DFT results

formula & symmetry & functional & result \\
\hline
LiNiCr4Se8 & F-43m, no. 216 & r²SCAN & NN Ni–Se separation 2.37 Å; NN Li–Se separation 2.44 Å; NN Cr–Se separation 2.49 Å \\
C36H30N4 & P-1, no. 2 & r2SCAN+rVV10 & NN C–H separation 1.08 Å; NN C–N separation 1.16 Å; shortest C–C distance 1.36 Å \\
HfMnPt2 & P4/mmm, no. 123 & r²SCAN & NN Hf–Pt separation 2.81 Å; NN Mn–Pt separation 2.81 Å \\
LaB12H12 & P31c, no. 159 & r²SCAN & NN B–H separation 1.20 Å; NN La–H separation 2.48 Å \\
Sc6IrCu5 & Cmmm, no. 65 & r²SCAN & NN Sc–Cu separation 2.78 Å; NN Sc–Ir separation 2.78 Å \\
BaCo2P4 & I4/mmm, no. 139 & r²SCAN & NN Co–P separation 2.17 Å; NN Ba–P separation 3.22 Å \\
KLiCuF6 & C2/m & r²SCAN & NN Cu–F separation 1.77 Å; NN Li–F separation 1.80 Å; NN K–F separation 2.63 Å \\
HoPaSi2O8 & I-4m2, no. 119 & r²SCAN & NN Si–O separation 1.63 Å; NN Pa–O separation 2.25 Å; NN Ho–O separation 2.27 Å \\
Y2TiS5 & Pnma, no. 62 & r²SCAN & NN Ti–S separation 2.41 Å; NN Y–S separation 2.79 Å \\
CuAu3Al & C2/m, no. 12 & r²SCAN & NN Au–Al separation 2.58 Å; NN Cu–Au separation 2.66 Å \\
AgTa3O8 & Ibam, no. 72 & r²SCAN & NN Ta–O separation 1.93 Å; NN Ag–O separation 2.54 Å \\
Ba4PBr2Cl & P2/m & r2SCAN+rVV10 & NN Ba–P separation 3.10 Å; NN Ba–Cl separation 3.19 Å; NN Ba–Br separation 3.32 Å \\
SrLuCuTe3 & Cmcm, no. 63 & r2SCAN+rVV10 & NN Cu–Te separation 2.62 Å; NN Lu–Te separation 3.00 Å; NN Sr–Te separation 3.33 Å \\
BeSb2 & C2/c & r2SCAN+rVV10 & NN Be–Sb separation 2.41 Å \\
Tl4MgBr6 & P4/mnc, no. 128 & r2SCAN+rVV10 & NN Mg–Br separation 2.62 Å; NN Tl–Br separation 3.23 Å \\
C6H4N10S2Zn & C2/c, no. 15 & r2SCAN+rVV10 & NN C–H separation 1.08 Å; NN C–N separation 1.18 Å; shortest N–N distance 1.24 Å; NN C–S separation 1.61 Å; NN Zn–N separation 1.91 Å \\